DFT results

r²SCAN+U gives monoclinic K₂LiMnO₄ (C2/m) (300 K) a κL along a in a single 100 nm grain of 1.5 W/mK, a grain-interior phonon thermal conductivity parallel to b at 100 nm grain size of 1.2 W/mK and a single-grain lattice thermal conductivity κl (c axis, 100 nm grain) of 1.1 W/mK.
r²SCAN predicts that monoclinic Ca₃Si₂As₄ (C2/c) (300 K) has a κL along a in a single 100 nm grain of 3.2 W/mK, a grain-interior phonon thermal conductivity parallel to b at 100 nm grain size of 2.4 W/mK and a single-grain lattice thermal conductivity κl (c axis, 100 nm grain) of 3.0 W/mK.